Calculated properties

InGaZnO4 in the amorphous state, Zn atom (bonded to 4 O; 2.52 Å from the defect) at an O vacancy (charge +2; the missing O was bonded to 2 In, 1 Ga and 1 Zn; nearest metals In at 2.3 Å, In at 2.3 Å, Zn at 2.5 Å, Ga at 2.9 Å and Ga at 3.2 Å) by LAK on r²SCAN geometries (remark: such values missed their lab check; a learned potential made the glass) -> ⁶⁷Zn NQCC (C_Q) -36.1 MHz
the gas-phase reaction CF3CHO → CF3CO + H by a collision-limit estimate on ωB97M-V//PBE0-D3(BJ) with Lindemann falloff (remark: not checked against measurements) -> decadic logarithm of the maximum rate coefficient in s⁻¹ at 300 °C in 100 Pa of N2 -18.2
amorphous In-Ga-Zn oxide (In:Ga:Zn = 2:1:1), O atom (bonded to 2 In and 2 Zn; to 2 In and 1 Zn without the defect; 2.66 Å from the defect) at an O vacancy holding one H (charge -1; as H on metal; the missing O was bonded to 3 In and 1 Zn; nearest metals Ga at 1.6 Å, In at 1.7 Å, In at 2.4 Å, Zn at 3.0 Å and In at 3.6 Å) by r²SCAN (remark: such values missed their lab check; a learned potential made the glass; metals trap two of the electrons, and in HSE06 such forms are almost never as stable as charge +1) -> C_Q (e²qQ/h) of ¹⁷O -2.99 MHz, electric-field-gradient (EFG) asymmetry η 0.19
boron nitride in F-43m, #216, molybdenum at an interstitial site (Mo_{i}) by DD-RSH-CAM (remark: a lower state may be missing; less sure for a partly filled d or f shell; a charge may not be stable; this method missed its lab check) -> transition level ε(+4/+3) measured from the VBM 0.05 eV, transition level ε(+4/+3) measured down from the CBM 6.49 eV, transition level ε(+3/+2) measured from the VBM 2.01 eV, transition level ε(+3/+2) measured down from the CBM 4.53 eV
zirconium-doped SnO2 (space group P42/mnm) with 6.25% of the tin substituted (1.7×10²¹ dopant atoms/cm³), periodic neutral impurities, r2SCAN lattice of the undoped host, spin-orbit coupling neglected by TASK on r²SCAN geometries (remark: the same calculation in HSE06 missed its lab check) -> calculated energy gap change due to doping, between the band edges of host character 0.286 eV
Zr + Hg system (two neutral atoms in free space), lowest-energy electronic solution found by scalar-relativistic r²SCAN -> highest occupied molecular orbital energy at a separation of 1.4 Å -4.23 eV, highest occupied molecular orbital energy at a separation of 1.5 Å -4.23 eV, highest occupied molecular orbital energy at a separation of 1.6 Å -4.19 eV, highest occupied molecular orbital energy at a separation of 1.8 Å -4.02 eV, highest occupied molecular orbital energy at a separation of 2 Å -3.90 eV, highest occupied molecular orbital energy at a separation of 2.2 Å -3.75 eV
wurtzite aluminum nitride, hydrogen at an interstitial site (H_{i}), direction-averaged, defect charge +1, carrier-phonon scattering not included by HSE06 (partly with r²SCAN force constants) + T-matrix and Boltzmann transport (remark: the same calculation in r2SCAN missed its lab check on dopants that give free carriers; the defect's scattering is probably a little low; rough, as an atom is too loosely held to be harmonic) -> defect density threshold for 10% suppression of κph at T = 300 K 2.3e+18 cm⁻³, defect density threshold for 50% suppression of κph at T = 300 K 5.3e+19 cm⁻³
aqueous [Hf(NH2O)(OH)3(H2O)2] complex, distorted pentagonal bipyramidal, singlet, ligand bound by 1 O on N and 1 amine N; ligand, in any protonation state: hydroxylamine by B3LYP-D4/C-PCM with no outer waters -> bond length from Hf to the ligand's O on N 2.085 Å, Hf-N(amino) bond length 2.272 Å, shortest Hf–OH bond length 2.050 Å, largest Hf–O(hydroxido) bond distance 2.072 Å, shortest Hf–OH2 bond length 2.350 Å, longest Hf–O(H2O) bond 2.365 Å